Simulation summary

Compound & Space group & System & Functional & Remark & Result \\
\hline
Hf$_2$RuRh & No. 225 & (110) surface, 9.1 Å thick & r2SCAN+rVV10+SOC & - & surface formation energy 2.17 J m-2 \\
Ba$_2$LaFe$_3$O$_9$ & No. 164 & neutral Vac$_{\mathrm{Fe}}$ center (site 1 of 2), periodic cell with 45 atoms & vdW-DF-C09 & - & D(E) averaged from about 0.4 eV below to about 0.4 eV above E$_F$ 0.239 states/eV per atom; spin polarization ratio near the Fermi energy -24.31 %; total spin magnetic moment of the cell 27.24 μ_B; largest local magnetic moment (spin contribution) 3.049 μ_B \\
ZrTe$_2$ & No. 12 & (010) surface, 11.6 Å thick & HISS & doubtful: it includes the strain energy of another functional's geometry & surface formation energy 0.81 J m-2 \\
YHf$_2$Rh$_3$ & No. 123 & (101) surface, 9.2 Å thick & r2SCAN+SOC & - & D(E) averaged from about 0.2 eV below to about 0.2 eV above E$_F$ 0.702 states/eV per atom \\
ordered Mg$_{0.8}$Zn$_{0.2}$Rh & No. 123 & (110) surface, 8.7 Å thick & HSE06 & - & D(E) averaged from about 0.2 eV below to about 0.2 eV above E$_F$ 0.350 states/eV per atom \\
Nb$_2$TiSe$_6$ & No. 12 & two-dimensional crystal, 2-layer & HSE06+D3(BJ) & - & work function 5.16 eV \\
VRh$_5$ & - & thin film exposing the (010) face, ca. 11 Å thick, outermost rhodium exchanged for palladium & PBEsol & - & calculated energy band gap 0.00 eV \\
ordered CdSe$_{0.75}$Te$_{0.25}$ & No. 160 & (11$\bar{2}$0) surface, 10.9 Å thick & r2SCAN & - & electron affinity 4.20 eV \\
CaAuIn & No. 62 & (100) surface, 3.6 Å thick & HSE12 & - & work function 2.87 eV \\
YBi$_3$O$_4$Se$_2$ & No. 38 & - & r2SCAN+rVV10 & doubtful & m$_e$* 0.64 m_e \\
Zr$_6$TeSe$_5$ & No. 189 & - & HISS+SOC & - & calculated energy band gap 0.00 eV \\
SiGeO4 & Cmmm & (010) surface, 12.3 Å film & PBEsol & - & average distance from each atom to its closest neighbor 1.797 Å; slab thickness between the outermost nuclei 11.63 Å; shortest interatomic contact 1.701 Å \\
MnC6N6H8O2 & No. 12 & neutral hydrogen vacancy (site 3 of 3), pure-element reservoirs, 46-atom supercell & r2SCAN & doubtful: it includes the strain energy of another functional's geometry & defect formation energy 2.01 eV \\
ordered TiMnCoGa$_{0.5}$Al$_{0.5}$ & No. 115 & neutral Co$_{\mathrm{Ti}}$ center (site 2 of 2), 32-atom supercell, elemental reference states & SevenNet-l3i5 (machine-learned potential) & - & defect formation energy 1.13 eV \\
RhAu$_8$ & No. 139 & (110) surface, 12.1 Å thick & vdW-DF3-opt1 & - & D(E) averaged from about 0.2 eV below to about 0.2 eV above E$_F$ 0.523 states/eV per atom \\
Ge$_5$Si$_2$C & No. 6 & Al$_{\mathrm{Ge}}$ center (site 4 of 5), Al doping level: 5% & r2SCAN+D3(BJ)-ATM & - & D(E) averaged from about 0.4 eV below to about 0.4 eV above E$_F$ 0.134 states/eV per atom \\